First-principles data

Calculations on the (11-20) face of HSSc (P-6m2, No. 187) (8.7 Å slab) with HSE03 yield a computed VBM–CBM gap of 2.23 eV.
Calculations on Ag2LaSn2 (I4/mmm, No. 139) with HISS yield a N(E) within ~0.4 eV of EF of 0.215 states/eV per atom.
Calculations on W incorporated on the Hf sublattice in CoHfSi (Pnma, No. 62) (substituted fraction x = 1/8) with DFT-PBEsol yield a N(E) within ~0.4 eV of EF of 0.631 states/eV per atom.
Calculations on a neutral Al vacancy in YAlCO (R-3m) (32-atom cell) with DFT-PBEsol (remark: doubtful) yield a total magnetic moment per cell of 0.123 μB and a largest atomic spin magnetic moment of 0.018 μB.
With DFT-PBEsol, we obtain for HgZn3Se4 (P3m1) (remark: doubtful: the gap is so narrow that the bands may be inverted) an electron effective mass m* of 0.04 m_0.
With DFT-HSE06, we obtain for the (110) face of C2N3Sc8 (C2/m, No. 12) (11.0 Å slab) (remark: doubtful: it includes the strain energy of another functional's geometry) a γ_surf of 1.74 J/m².
Calculations on MnZn (Pm-3m) with DFT (LDA) yield a N(E) within ~0.4 eV of EF of 0.641 states/eV per atom, a spin polarisation near the Fermi level of -50.14 %, a largest atomic spin magnetic moment of 2.624 μB, a magnetocrystalline anisotropy energy (positive for an easy axis) of 0.000 meV/atom, an E_MCA/V (easy axis positive) of 0.000 MJ/m³ and an orbital contribution to the magnetic moment of the most magnetic element of 0.021 μB. Experimentally, it has a magnetic anisotropy constant of 0.0032 MJ/m³ (β1, CsCl type, 293 K, preliminary value). Experimentally, Mn0.50Zn0.50 (alloy, β1, CsCl type, Pm-3m) has an ordered moment of 3.4 μB (for Mn, canted, total Mn moment, neutron diffraction).
Calculations on a neutral S monovacancy (site 2 of 3) in a sheet of antimony trisulfide (30-atom simulation cell) with sX-LDA yield a computed maximum gap around the Fermi energy of 0.980 eV and a computed E_gap (HOMO-LUMO) of 0.980 eV.
Calculations on the (100) face of Al2PtYZn (I4mm, No. 107) (6.1 Å slab) with DFT-PBEsol yield a work function Φ of 4.11 eV.
With DFT-PBEsol, we obtain for a neutral Ti monovacancy (next to 1 Sn and 11 Ti) in SnTi8 (I4/mmm, No. 139) (27-atom simulation cell) a N(E) within ~0.4 eV of EF of 1.351 states/eV per atom.
With DFT-PBEsol, we obtain for the (10-10) surface of TaCrAlC (P63mc) (7.7 Å film) a work function Φ of 4.22 eV.
Calculations on Bi incorporated on the Te sublattice (site 5 of 7) in HfSeTe7Zr3 (Pm, No. 6) (substituted fraction x = 1/14) with rVV10 yield a N(E) within ~0.4 eV of EF of 0.364 states/eV per atom.
Calculations on a neutral Mo-on-Zn antisite in MoPd6Zn (P4/mmm, No. 123) (32-atom simulation cell) with GAM yield a N(E) within ~0.4 eV of EF of 0.868 states/eV per atom.
Calculations on a neutral Cu-on-Nb antisite (3-fold site) in CCuNb2S2 (P3m1, No. 156) (24 atoms per supercell, pure elements as reference) with MACE-MPA-0 (machine-learned potential) yield a defect formation energy of 2.99 eV.
Calculations on Ag incorporated on the Sn sublattice in I5KSn2 (Fmmm, No. 69) (substituted fraction x = 1/8) with DFT-PBEsol yield a computed maximum gap around the Fermi energy of 1.481 eV and a computed E_gap (HOMO-LUMO) of 0.000 eV.
With DFT-HSE06, we obtain for the (010) face of AsSe5Y6 (C2/m, No. 12) (6.0 Å slab) (remark: doubtful: it includes the strain energy of another functional's geometry) a γ_surf of 0.87 J/m².